First-principles data

We ran ωB97M-V/C-PCM//B3LYP-D4 on Si–O bond cleavage in SiF3-OTi(OH)3 (titanium silicate cluster model) by HF with H3O⁺ in aqueous solution (with 3 extra water molecules treated explicitly, 1 mol L⁻¹ preassembled etchant, via an associative pathway) (remark: this method missed its lab check; includes the metal's uptake of water; the metal may hold too few waters; forms with a further bridge, which can be much lower, were left out) and found that its ΔG(separated reactants → product complex) at 25 °C is -21.4 kJ mol⁻¹.

We ran ωB97M-V/SMD//B3LYP-D4 on the Si(NHSiH3)(NH2)2-NHSiH3 + 2 HF reaction in water (Si–N cleavage, silicon nitride cluster model) (with 3 extra water molecules treated explicitly, 1 mol L⁻¹ preassembled etchant, via an associative pathway) (remark: this method missed its lab check) and found that its ΔG(separated reactants → product complex) at 25 °C is -127.9 kJ mol⁻¹.

When the aqueous hydrolysis by water of the Sn-O bond in the tin silicate cluster model Sn(OH)3-OSi(OH)3 (hydrolysis in pure water, 3 additional explicit water molecules) is calculated with PBE0-D3(BJ)/SMD//B3LYP-D4 (remark: this method missed its lab check; includes the metal's uptake of water; the metal may hold too few waters; forms with a further bridge, which can be much lower, were left out), the ΔG(separated reactants → product complex) at 25 °C is -22.3 kJ mol⁻¹.

We ran r2SCAN-D4/SMD//B3LYP-D4 on the aqueous cleavage of the Si-Sb bond of SiF3-SbH2 (a cluster model of antimony-doped silicon) by HF (3 further explicit waters, etchant at 1 mol/L, associative path) (remark: this method missed its lab check) and found that its ΔG(separated reactants → product complex) at 25 °C is -73.7 kJ mol⁻¹.

When HF2⁻-induced splitting of Si(GeH3)(OH)2-GeH3 (SiGe model cluster) at its Si–Ge bond under aqueous conditions (1 M etchant, 6 more waters treated explicitly, associative channel) is calculated with ωB97M-V/SMD//B3LYP-D4 (remark: this method missed its lab check), the ΔG(separated reactants → product complex) at 25 °C is -82.0 kJ mol⁻¹.

When H3PO4 attack on a Si(OH)3-OSi(OH)3 cluster representing SiO2 with Si–O bond rupture in aqueous medium (+1 explicit H2O, [etchant] = 1 M, associative route) is calculated with PBE0-D3(BJ)/SMD//B3LYP-D4 (remark: this method missed its lab check), the ΔG(separated reactants → product complex) at 25 °C is 11.9 kJ mol⁻¹.

We ran PBE0-D3(BJ)/SMD//B3LYP-D4 on the aqueous cleavage of the B-N bond of B(NH2)(OH)-NHB(NH2)2 (a cluster model of boron nitride) by HF (3 further explicit waters, etchant at 1 mol/L, associative path) (remark: this method missed its lab check) and found that its ΔG(separated reactants → product complex) at 25 °C is -56.1 kJ mol⁻¹.

When the aqueous cleavage of the Si-O bond of Si-OH at a corner of the cage Si4O6, whose other corners bear H (a cluster model of SiO2) by HF2⁻ (1 M etchant, 3 more waters treated explicitly, associative channel) is calculated with ωB97M-V/SMD//B3LYP-D4 (remark: this method missed its lab check), the ΔG(separated reactants → product complex) at 25 °C is -10.8 kJ mol⁻¹.

We ran r2SCAN-D4/SMD//B3LYP-D4 on the wet-etch step in which OH⁻(aq) cleaves the Si-Si bond of SiH3-SiH3 (cluster model of Si) (1 M etchant, 4 more waters treated explicitly, associative channel) (remark: this method missed its lab check) and found that its ΔG(separated reactants → product complex) at 25 °C is -75.9 kJ mol⁻¹.

We ran ωB97M-V/SMD//B3LYP-D4 on the aqueous cleavage of the In-O bond of In(OH)F(H2O)-OIn(OH)2(H2O) (a cluster model of In2O3) by HF2⁻ (3 further explicit waters, etchant at 1 mol/L, a path on which the metal first binds the new group) (remark: this method missed its lab check; includes the metal's uptake of water; the metal may hold too few waters; forms with a further bridge, which can be much lower, were left out) and found that its ΔG(separated reactants → product complex) at 25 °C is -65.8 kJ mol⁻¹.

When the aqueous scission of the silicon–oxygen bond in SiF3-OSiF3 (a molecular model for SiO2) by HF in the presence of H3O⁺ (with 3 extra water molecules treated explicitly, 1 mol L⁻¹ preassembled etchant, via an associative pathway) is calculated with ωB97M-V/C-PCM//B3LYP-D4 (remark: this method missed its lab check), the ΔG(separated reactants → product complex) at 25 °C is 46.3 kJ mol⁻¹.

We ran LC-ωPBE-D3(BJ)/SMD//B3LYP-D4 on aqueous H2O2 etching of the Hf-O bond in a Hf(OH)3-OY(OH)2(H2O) cluster modelling doped or mixed HfO2 (O-O bond of H2O2 not broken) (with 3 extra explicit water molecules and 1 M etchant, route where the new group first attaches to the metal) (remark: this method missed its lab check; includes the metal's uptake of water; the metal may hold too few waters; forms with a further bridge, which can be much lower, were left out) and found that its ΔG(separated reactants → product complex) at 25 °C is -97.9 kJ mol⁻¹.

We ran r2SCAN-D4/SMD//B3LYP-D4 on H3PO4 attack on a Si(OH)2F-OSi(OH)3 cluster representing SiO2 with Si–O bond rupture in aqueous medium (no additional explicit H2O molecules, 1 mol/L etchant, associative route) (remark: this method missed its lab check) and found that its ΔG(separated reactants → product complex) at 25 °C is 11.8 kJ mol⁻¹.

When the aqueous cleavage of the Ge-O bond of Ge(GeH3)3-OH (a cluster model of germanium) by F⁻ (1 M etchant, 3 more waters treated explicitly, associative channel) is calculated with ωB97M-V/C-PCM//B3LYP-D4 (remark: this method missed its lab check), the ΔG(separated reactants → product complex) at 25 °C is 75.0 kJ mol⁻¹.

When the aqueous cleavage of the Hf-O bond of Hf(OH)3-OHf(OH)3 (a cluster model of HfO2) by F⁻ (2 further explicit waters, etchant at 1 mol/L, a path on which the metal first binds the new group) is calculated with PBE0-D3(BJ)/SMD//B3LYP-D4 (remark: this method missed its lab check; includes the metal's uptake of water; the metal may hold too few waters; forms with a further bridge, which can be much lower, were left out), the ΔG(separated reactants → product complex) at 25 °C is -51.6 kJ mol⁻¹.

We ran DLPNO-CCSD(T)/CBS//B3LYP-D4 plus ωB97M-V/SMD solvation on the aqueous cleavage of the Si-O bond of SiH(SiH3)2-OH (a cluster model of silicon) by F⁻ (1 M etchant, 3 more waters treated explicitly, associative channel) (remark: this method missed its lab check) and found that its ΔG(separated reactants → product complex) at 25 °C is 95.1 kJ mol⁻¹.